[DFT-PBEsol] CaCu6O8 (Fm-3m, No. 225), neutral Cu vacancy defect, 30-site supercell, all Δμ = 0 relative to the elemental phases: E_f = 2.53 eV
[DFT-PBEsol] ordered In0.125Al0.875P0.125As0.875 (Cm, No. 8), neutral As vacancy defect (site 4 of 5), 32-site supercell, all Δμ = 0 relative to the elemental phases: E_f = 3.76 eV
[MACE-MPA-0 (machine-learned potential)] ScCoH3 (Cmcm, No. 63), neutral H vacancy defect (4-fold site), 40-site supercell, all Δμ = 0 relative to the elemental phases: E_f = 0.78 eV
[DFT-r2SCAN] Ra2ZrO4 (I4/mmm), neutral Ra vacancy, 35-atom cell, from the pure elements: E_f = 8.15 eV
[DFT-r2SCAN] Ga2MnWO8 (Cmmm), neutral O vacancy (next to 2 Ga and 1 W), 24-atom cell, from the pure elements: E_f = 4.00 eV
[HSE06+D3(BJ)] Bi3SbS3Te3 (Cm, No. 8), neutral Cu at an interstitial site, 30-site supercell, all Δμ = 0 relative to the elemental phases (remark: doubtful: it includes the strain energy of another functional's geometry): E_f = 0.81 eV
[DFT-PBEsol] CaPtZnAl2 (I4mm), neutral O interstitial, 25-atom cell, from the pure elements: E_f = -3.42 eV
[DFT-r2SCAN] Zr12In3Ga (P4/mmm), neutral Zr vacancy (site 2 of 5), 32-atom cell, from the pure elements: E_f = 1.48 eV
[N12] PdNi2S4 (I41/amd, No. 141), neutral Ni antisite on the Pd site, 28-site supercell, all Δμ = 0 relative to the elemental phases (remark: doubtful: it includes the strain energy of another functional's geometry): E_f = -0.12 eV
[DFT (LDA)] ordered AlP0.5Sb0.5 (R3m, No. 160), neutral Al vacancy defect (next to 3 P and 1 Sb), 72-site supercell, all Δμ = 0 relative to the elemental phases (remark: doubtful: it includes the strain energy of another functional's geometry): E_f = 3.28 eV
[DFT (LDA)] Hf6CuZn5 (C2/m, No. 12), neutral Hf antisite on the Zn site (site 3 of 3), 24-site supercell, all Δμ = 0 relative to the elemental phases (remark: doubtful: it includes the strain energy of another functional's geometry): E_f = 0.68 eV
[DFT-HSE06] Sr3SbBr3 (Pm-3m), neutral Sr vacancy, 28-atom cell, from the pure elements (remark: doubtful: it includes the strain energy of another functional's geometry): E_f = 5.07 eV
[BEEF-vdW] Cs2CoS2F (P-3m1, No. 164), neutral interstitial F, 24-site supercell, all Δμ = 0 relative to the elemental phases (remark: doubtful: it includes the strain energy of another functional's geometry): E_f = -2.11 eV
[DFT-PBEsol] Ta2O5 (Cmcm), neutral O vacancy (site 2 of 3), 42-atom cell, O-rich: E_f = 5.30 eV
[DFT-r2SCAN] SiO2 (Cmc21, No. 36), neutral O vacancy defect (site 1 of 5), 24-atom supercell, O-rich conditions: E_f = 5.26 eV
[DFT-r2SCAN] Hg3Zn5S8 (Pm), neutral S vacancy (site 2 of 8), 32-atom cell, from the pure elements: E_f = 1.23 eV